DFT results

compound  symmetry  theory  stiffness coefficient c11 [GPa]  stiffness coefficient c12 [GPa]  stiffness coefficient c13 [GPa]  stiffness coefficient c22 [GPa]  stiffness coefficient c23 [GPa]  stiffness coefficient c33 [GPa]
ScZr2Cu3Al3  Amm2, orthorhombic  r²SCAN  169  99.8  98.2  200  65.1  210